Formula; Case; Method; Remark; ΔE_seg, most stable site, referenced to the like site in bulk NiAl (negative for binding) [eV]
Σ9 (221) symmetric tilt grain boundary about the [1-10] axis in CsCl-type NiAl with Cl in place of Ni; 1.35 solute atoms/nm²; RPBE; "not checked against measurements; a lower structure may exist"; -1.03